{"compound": "ZrMoN2", "space_group": "Pnma", "method": "DFT-HSE06", "calculated energy gap [eV]": 0.00}
{"compound": "Ga3Rb", "space_group": "I-4m2", "method": "DFT-HSE06", "calculated energy gap [eV]": 0.58}
{"compound": "V2Mg2O7", "space_group": "C2/m", "method": "DFT-r2SCAN", "calculated energy gap [eV]": 2.86}
{"compound": "ZrTa2B6", "space_group": "P6/mmm", "method": "DFT-r2SCAN", "calculated energy gap [eV]": 0.00}
{"compound": "CaAl2O4", "space_group": "C2", "method": "DFT-HSE06", "calculated energy gap [eV]": 5.98}
{"compound": "Pd2Se", "space_group": "Pnma", "method": "DFT-r2SCAN", "calculated energy gap [eV]": 0.00, "expt.": "Pd2Se (phase not stated): band gap = 0 eV (a metal, no gap)"}
{"compound": "zinc blende ZnTe", "method": "DFT-HSE06", "calculated energy gap [eV]": 2.32, "expt.": "band gap = 2.2 eV (cubic, 298 K)"}
{"compound": "Nb2Ti2C3", "space_group": "C2/m", "method": "DFT-r2SCAN", "calculated energy gap [eV]": 0.00}
{"compound": "Ca3SbP", "space_group": "Pm-3m", "method": "DFT-HSE06", "calculated energy gap [eV]": 1.22}
{"compound": "double perovskite Ba2MgWO6", "space_group": "Fm-3m", "method": "DFT-HSE06", "calculated energy gap [eV]": 4.34}
{"compound": "Pd2CoRb2S4", "space_group": "C2/m", "method": "DFT-HSE06", "calculated energy gap [eV]": 2.02}
{"compound": "CdRhSr", "space_group": "P2_1/c", "method": "DFT-r2SCAN", "calculated energy gap [eV]": 0.00}
{"compound": "Zr6Cu7Zn16", "space_group": "Fm-3m", "method": "DFT-r2SCAN", "calculated energy gap [eV]": 0.00}
{"compound": "cubic perovskite CaCsBr3", "space_group": "Pm-3m", "method": "r2SCAN+rVV10", "calculated energy gap [eV]": 5.18}
{"compound": "ZnAlSbTe", "space_group": "R3m", "method": "DFT-HSE06", "calculated energy gap [eV]": 2.05}
{"compound": "Ga6RhCa", "space_group": "P4/mmm", "method": "DFT-r2SCAN", "calculated energy gap [eV]": 0.00}